Computed values

Formula  Case  Functional  Remark  Result
a-In–Ga–Zn–O with cation ratio In:Ga:Zn = 4:2:3  In atom (bonded to 6 O; 3.73 Å from the defect) at an O vacancy holding two H (charge +2; as one H on metal and a hydroxyl; the missing O was bonded to 2 In and 2 Ga; nearest metals Ga at 1.8 Å, Ga at 2.2 Å, In at 2.4 Å, In at 2.5 Å and Zn at 3.5 Å)  LAK on r2SCAN geometries  such values missed their lab check, which had only other elements; a learned potential made the glass  quadrupole coupling C_Q of ¹¹⁵In -110 MHz
amorphous InGaZnO4  In atom (bonded to 5 O; to 6 O without the defect; 2.41 Å from the defect) at an O vacancy holding two H (charge +2; as one H on metal and a hydroxyl; the missing O was bonded to 3 In and 1 Zn; nearest metals In at 2.0 Å, In at 2.3 Å, In at 2.4 Å, Zn at 2.4 Å and Zn at 3.0 Å)  LAK on r2SCAN geometries  such values missed their lab check, which had only other elements; a learned potential made the glass  quadrupole coupling C_Q of ¹¹⁵In -127 MHz
a-In–Ga–Zn–O with cation ratio In:Ga:Zn = 1:2:1  In atom (bonded to 5 O and 1 H; to 6 O without the defect; 1.92 Å from the defect) at interstitial H (charge -1; as H on metal; nearest metals Zn at 1.6 Å, In at 1.9 Å, Ga at 2.8 Å, In at 2.9 Å and In at 2.9 Å)  r2SCAN meta-GGA  such values missed their lab check, which had only other elements; a learned potential made the glass; usually not the lowest form at this charge  quadrupole coupling C_Q of ¹¹⁵In 109 MHz; field-gradient asymmetry η 0.83
a-In–Ga–Zn–O with cation ratio In:Ga:Zn = 1:1:4  In atom (bonded to 5 O; 2.62 Å from the defect) at an O vacancy (charge +2; the missing O was bonded to 2 In, 1 Ga and 1 Zn; nearest metals In at 1.9 Å, Zn at 2.0 Å, Ga at 2.4 Å, In at 2.6 Å and Zn at 3.2 Å)  HSE06 on r2SCAN geometries  such values missed their lab check, which had only other elements; a learned potential made the glass  quadrupole coupling C_Q of ¹¹⁵In -491 MHz
amorphous InZnO_x (In/Zn = 2/1)  In atom (with a share of the trapped electrons; neighbours O at 2.14, 2.23 and 2.45 Å; H at 1.97 Å; nearest metal In at 3.24 Å; 1.52 Å from the defect) at an O vacancy holding one H (charge -1; as H on metal; the missing O was bonded to 3 In; nearest metals In at 1.5 Å, In at 2.1 Å, In at 2.4 Å, Zn at 2.4 Å and In at 3.6 Å)  HSE06 on r2SCAN geometries  such values missed their lab check, which had only other elements; a learned potential made the glass; it may ionize in a larger cell; metals trap two of the electrons, and in HSE06 such forms are almost never as stable as charge +1; includes a lasting rearrangement of the glass  quadrupole coupling C_Q of ¹¹⁵In 191 MHz; field-gradient asymmetry η 0.55
amorphous In-Ga-Zn oxide (In:Ga:Zn = 5:1:6)  In atom (with a share of the trapped electrons; neighbours O at 2.08, 2.24 and 2.26 Å; nearest metal In at 2.93 Å; 1.35 Å from the defect) at an O vacancy (charge 0; the missing O was bonded to 3 In; nearest metals In at 1.3 Å, In at 2.2 Å, In at 3.0 Å, Zn at 3.3 Å and In at 3.3 Å)  HSE06 on r2SCAN geometries  such values missed their lab check, which had only other elements; a learned potential made the glass; includes a lasting rearrangement of the glass; the sign means little, as η is near 1  quadrupole coupling C_Q of ¹¹⁵In 333 MHz; field-gradient asymmetry η 0.97
a-In–Ga–Zn–O with cation ratio In:Ga:Zn = 2:1:1  In atom (bonded to 5 O; 3.13 Å from the defect) at interstitial H (charge +1; as a hydroxyl; nearest metals In at 2.5 Å, Ga at 2.7 Å, In at 2.7 Å, In at 2.8 Å and In at 3.1 Å)  HSE06 on r2SCAN geometries  such values missed their lab check, which had only other elements; a learned potential made the glass  quadrupole coupling C_Q of ¹¹⁵In -247 MHz
a-In–Ga–Zn–O with cation ratio In:Ga:Zn = 1:1:2  In atom (bonded to 6 O; 3.83 Å from the defect) at an O vacancy (charge +2; the missing O was bonded to 3 In and 1 Zn; nearest metals In at 2.1 Å, In at 2.2 Å, Zn at 2.4 Å, In at 2.8 Å and Zn at 3.5 Å)  r2SCAN meta-GGA  such values missed their lab check, which had only other elements; a learned potential made the glass; includes a lasting rearrangement of the glass  quadrupole coupling C_Q of ¹¹⁵In 172 MHz; field-gradient asymmetry η 0.28
amorphous In-Ga-Zn oxide (In:Ga:Zn = 5:1:3)  In atom (neighbours O at 2.04, 2.07, 2.11, 2.17 and 2.56 Å; nearest metal Ga at 3.22 Å; 2.47 Å from the defect) at an O vacancy (charge +2; the missing O was bonded to 3 In; nearest metals In at 2.1 Å, In at 2.4 Å, In at 2.5 Å, Ga at 3.1 Å and Zn at 3.5 Å)  HSE06 on r2SCAN geometries  such values missed their lab check, which had only other elements; a learned potential made the glass  quadrupole coupling C_Q of ¹¹⁵In 319 MHz; field-gradient asymmetry η 0.31
a-In–Ga–Zn–O with cation ratio In:Ga:Zn = 4:1:1  In atom (bonded to 4 O; 3.31 Å from the defect) at an O vacancy holding one H (charge +1; as H on metal; the missing O was bonded to 4 In; nearest metals In at 2.0 Å, In at 2.3 Å, In at 2.6 Å, In at 2.6 Å and In at 3.5 Å)  r2SCAN meta-GGA  such values missed their lab check, which had only other elements; a learned potential made the glass  quadrupole coupling C_Q of ¹¹⁵In -155 MHz; field-gradient asymmetry η 0.37
amorphous InZnO_x (In/Zn = 1/1)  In atom (with a share of the trapped electrons; neighbours O at 2.13, 2.21, 2.29 and 2.36 Å; nearest metal Zn at 2.83 Å; 1.67 Å from the defect) at an O vacancy (charge 0; the missing O was bonded to 2 In and 1 Zn; nearest metals Zn at 1.7 Å, In at 1.7 Å, In at 2.1 Å, In at 3.2 Å and In at 3.4 Å)  r2SCAN meta-GGA  such values missed their lab check, which had only other elements; a learned potential made the glass; the sign means little, as η is near 1  quadrupole coupling C_Q of ¹¹⁵In -171 MHz; field-gradient asymmetry η 0.96
a-In–Ga–Zn–O with cation ratio In:Ga:Zn = 1:3:6  In atom (bonded to 5 O at 2.05 to 2.25 Å), defect-free, melt-quenched sample 2  LAK on r2SCAN geometries  such values missed their lab check, which had only other elements; a learned potential made the glass; the sign means little, as η is near 1  quadrupole coupling C_Q of ¹¹⁵In -175 MHz
amorphous In-Ga-Zn oxide (In:Ga:Zn = 3:1:1)  In atom (bonded to 6 O; 3.67 Å from the defect) at an O vacancy holding one H (charge -1; as H on metal; the missing O was bonded to 3 In and 1 Ga; nearest metals Ga at 1.7 Å, In at 2.4 Å, In at 2.6 Å, In at 2.9 Å and In at 3.4 Å)  r2SCAN meta-GGA  such values missed their lab check, which had only other elements; a learned potential made the glass; it may ionize in a larger cell; metals trap two of the electrons, and in HSE06 such forms are almost never as stable as charge +1; includes a lasting rearrangement of the glass  quadrupole coupling C_Q of ¹¹⁵In 154 MHz; field-gradient asymmetry η 0.38
amorphous InZnO_x (In/Zn = 5/1)  In atom (bonded to 6 O; 3.88 Å from the defect) at an O vacancy (charge 0; the missing O was bonded to 4 In; nearest metals In at 2.1 Å, In at 2.2 Å, In at 2.6 Å, In at 2.7 Å and Zn at 3.3 Å)  HSE06 on r2SCAN geometries  such values missed their lab check, which had only other elements; a learned potential made the glass; the structure isn't a minimum in HSE06  quadrupole coupling C_Q of ¹¹⁵In 162 MHz
amorphous form of In₂O₃  In atom (bonded to 6 O; to 5 O without the defect; 2.65 Å from the defect) at interstitial H (charge -1; as a hydroxyl; nearest metals In at 2.6 Å, In at 2.6 Å, In at 2.8 Å, In at 2.9 Å and In at 3.0 Å)  r2SCAN meta-GGA  such values missed their lab check, which had only other elements; a learned potential made the glass; it may ionize in a larger cell; metals trap two of the electrons, and in HSE06 such forms are almost never as stable as charge +1; includes a lasting rearrangement of the glass  quadrupole coupling C_Q of ¹¹⁵In -293 MHz; field-gradient asymmetry η 0.54
amorphous InGaO_x (In/Ga = 3/1)  In atom (bonded to 5 O; 2.69 Å from the defect) at interstitial H (charge -1; as a hydroxyl; nearest metals In at 2.7 Å, In at 2.7 Å, In at 2.7 Å, Ga at 2.8 Å and In at 3.2 Å)  r2SCAN meta-GGA  such values missed their lab check, which had only other elements; a learned potential made the glass; metals trap two of the electrons, and in HSE06 such forms are almost never as stable as charge +1; includes a lasting rearrangement of the glass  quadrupole coupling C_Q of ¹¹⁵In 224 MHz; field-gradient asymmetry η 0.51
amorphous InZnO_x (In/Zn = 1/2)  In atom (bonded to 5 O; 3.86 Å from the defect) at an O vacancy (charge 0; the missing O was bonded to 2 In and 2 Zn; nearest metals In at 2.0 Å, Zn at 2.0 Å, Zn at 2.1 Å, In at 2.4 Å and Zn at 3.4 Å)  LAK on r2SCAN geometries  such values missed their lab check, which had only other elements; a learned potential made the glass; it may ionize in a larger cell  quadrupole coupling C_Q of ¹¹⁵In 101 MHz
a-In–Ga–Zn–O with cation ratio In:Ga:Zn = 3:2:1  In atom (bonded to 4 O; to 5 O without the defect; 2.56 Å from the defect) at an O vacancy holding one H (charge +1; as H on metal; the missing O was bonded to 3 In and 1 Ga; nearest metals Ga at 2.1 Å, In at 2.2 Å, In at 2.3 Å, In at 2.6 Å and Zn at 3.6 Å)  HSE06 on r2SCAN geometries  such values missed their lab check, which had only other elements; a learned potential made the glass  quadrupole coupling C_Q of ¹¹⁵In 307 MHz
amorphous In-Ga-Zn oxide (In:Ga:Zn = 3:1:2)  In atom (bonded to 6 O; 3.87 Å from the defect) at interstitial H (charge -1; as a hydroxyl; nearest metals Ga at 2.4 Å, In at 2.6 Å, Zn at 2.7 Å, In at 2.7 Å and In at 2.9 Å)  LAK on r2SCAN geometries  such values missed their lab check, which had only other elements; a learned potential made the glass; metals trap two of the electrons, and in HSE06 such forms are almost never as stable as charge +1; includes a lasting rearrangement of the glass  quadrupole coupling C_Q of ¹¹⁵In -196 MHz
amorphous In-Ga-Zn oxide (In:Ga:Zn = 2:1:3)  In atom (with a share of the trapped electrons; neighbours O at 2.09, 2.16, 2.29 and 2.58 Å; nearest metal In at 2.76 Å; 2.74 Å from the defect) at an O vacancy holding one H (charge -1; as H on metal; the missing O was bonded to 1 In and 2 Zn; nearest metals Zn at 1.9 Å, Zn at 2.2 Å, In at 2.4 Å, In at 2.8 Å and Zn at 3.1 Å)  r2SCAN meta-GGA  such values missed their lab check, which had only other elements; a learned potential made the glass; it may ionize in a larger cell; metals trap two of the electrons, and in HSE06 such forms are almost never as stable as charge +1  quadrupole coupling C_Q of ¹¹⁵In 328 MHz; field-gradient asymmetry η 0.76
a-In–Ga–Zn–O with cation ratio In:Ga:Zn = 2:1:2  In atom (with a share of the trapped electrons; neighbours O at 2.14, 2.15, 2.20 and 2.34 Å; nearest metal Ga at 2.69 Å; 1.87 Å from the defect) at an O vacancy holding one H (charge -1; as H on metal; the missing O was bonded to 1 In, 1 Ga and 2 Zn; nearest metals Ga at 1.5 Å, In at 1.9 Å, Zn at 2.2 Å, In at 3.0 Å and In at 3.6 Å)  HSE06 on r2SCAN geometries  such values missed their lab check, which had only other elements; a learned potential made the glass; metals trap two of the electrons, and in HSE06 such forms are almost never as stable as charge +1  quadrupole coupling C_Q of ¹¹⁵In -276 MHz; field-gradient asymmetry η 0.68
amorphous InGaO_x (In/Ga = 1/1)  In atom (bonded to 5 O and 1 H; to 6 O without the defect; 2.01 Å from the defect) at an O vacancy holding two H (charge +2; as one H on metal and a hydroxyl; the missing O was bonded to 1 In and 2 Ga; nearest metals Ga at 1.6 Å, In at 2.1 Å, Ga at 2.7 Å, Ga at 3.0 Å and In at 3.2 Å)  LAK on r2SCAN geometries  such values missed their lab check, which had only other elements; a learned potential made the glass  quadrupole coupling C_Q of ¹¹⁵In 198 MHz